Calculated properties

Compound; Symmetry; System; Method; Result
monoclinic CsAsH₄; C2, no. 5; -; WC; calculated smallest direct gap 2.402 eV
TiRu2Si; Fm-3m; +1% uniaxial strain along [110], other dimensions held; optB88-vdW; "density of states within about 0.2 eV of the Fermi level 0.025 states/eV per atom; energy relative to the unstrained cell 1.657 meV/atom; uniaxial stress, positive in tension 3.770 GPa"